formula  space group  case  theory  result
Ca2GeAsN2  P4mm  wavelength: 633, thickness: 20  r²SCAN  chroma C* 9; share of sunlight that a flat surface absorbs 44 %; share of daylight that a film 20 nm thick passes 48 %; width of the hyperbolic range of photon energy 1.26 eV
ordered Ga0.5Al0.5WO4  Cm  -  r²SCAN  density 8.07 g/cm³; cohesive energy 6.20 eV/atom